DFT results

Crystal & System & Functional & Remark & Arrhenius activation energy of the reaction from the adsorbed state (250 °C) [eV] & Log10 of the prefactor of the reaction from the adsorbed state in s⁻¹ (250 °C) & Log10 of the rate constant of the reaction from the adsorbed state in s⁻¹ (250 °C) \\
\hline
bare TiN(100) slab & reaction [C6H5S]* + Mo(CO)6 → [C6H5S]Mo(CO)5* + CO at a full inhibitor layer of benzenethiol (bound by PhSH → C6H5S* + ½ H2; 2.8 per nm²), less one molecule per cell,, 1.78 nm² surface unit cell, gas-phase pressure of 10 Pa & transition-state theory on r2SCAN+rVV10 & not checked against measurements; its electronic state is in doubt; with estimated vibrations & 1.34 & 13.1 & 0.2 \\